Computed values

Calculations on BaLaNO (space group R3m, rhombohedral) (ε_biax = -0.8% in the (0001) plane) with PBEsol yield a direction-averaged hole mass mh (harmonic mean) of 1.052 m_e, an E(ε) − E(0) of 1.551 meV/atom and a direction-averaged in-plane stress σip (positive for tension) of -1.491 GPa. Calculations on Zn₂MoO₄ (space group C2/c, monoclinic) (uniaxial ε_[010] = +2.4%, ε⊥ = 0) with WC (remark: doubtful) yield an electron effective mass of 0.51 m_e.